Simulation summary

## Ta₃NbC₄ in No. 166, (0001) biaxial strain, ε = -1.5%
GGA-PBE results
density of states within about 0.2 eV of the Fermi level: 0.320 states/eV per atom

## InGaS₃ in No. 161
MACE-MPA-0 (machine-learned potential) results
elastic constant C44: 4.66 GPa